* BiSbSe$_4$ [No. 2]: r2SCAN+D3(BJ) energy of mixing from SbSe2 and BiSe2 in the C2/m structure 0.689 meV/atom